Q: What does PBEsol give for the band of the O-H stretch of hydrogen-bonded OH bonded to Si (one mode per cell) at the reacting site after the step Zr-O-H* + HfCl4 → Zr-O-HfCl3* + HCl (earlier: ZrCl4 binds at O-H and loses Cl as HCl, then H2O replaces the grafted group's Cl with OH, releasing HCl (three times)) on α-cristobalite SiO2(101) with 4.9 single silanols per nm² (1.6 nm² cell) (remark: the product may have lower forms)?
A: The average bond length for the stretching mode is 0.992 Å.